B2 nickel monoaluminide (Pm-3m), dilute As solute by r²SCAN (remark: it replaces Al) => ΔH_sol at saturation 1.01 eV, volume difference relative to the pure host 1.6 Å³ per solute atom